Computed values

r2SCAN+rVV10 run on α-Al₂O₃ (0001) (hydroxylated, bridging OH: 15.3 nm⁻²), P atom (in F4P; bonded to 4 F, and to O of the surface) of reacted PF5 (split into F4HOP (with OH from the slab, with no bond to the surface) and F (on Al)), 0.73 nm⁻² coverage (remark: other products may be lower) finished: shortest P–F bond length = 1.55 angstrom, longest P–F bond length = 1.64 angstrom, r(P_ads–O_surf) = 1.54 angstrom, Δz above the uppermost heavy atom of the adsorbate-free surface = 3.1 angstrom
r2SCAN ΔSCF on r2SCAN+rVV10 geometries run on bare (0001)-oriented ruthenium surface, Hf atom (bonded to 12 C) of intact adsorbed HfCp2Me2, 0.99 nm⁻² coverage (remark: not checked against measurements; at best metastable, as a reacted form is lower; less sure for a transition metal in a compound) finished: initial-state part of the Hf 4f7/2 shift (relative to Hf bonded to 12 C in gaseous HfCp2Me2, after adding the adsorbate-free surface's work function) = 1.93 eV
r2SCAN ΔSCF on r2SCAN+rVV10 geometries run on Ir(111), with a quarter layer of O in fcc hollows (2×2), O atom (bonded to H and C; donating an H bond to O) of intact adsorbed acetic acid, coverage 0.98 per nm² (remark: at best metastable, as a reacted form is lower) finished: O 1s core-level binding energy (CLBE, Fermi-level reference, aligned to one measured peak) = 533.17 eV
DD-r2SCAN run on Si, Cd at a substitutional site, global-minimum configuration found for each charge state (remark: the spin is unsure) finished: (+/0) defect level above the top of the valence band = 0.20 eV, pressure coefficient of ε(+1/0) − EV = -5 meV/GPa, pressure coefficient of the depth of the (+1/0) charge transition level below the conduction band edge = -12 meV/GPa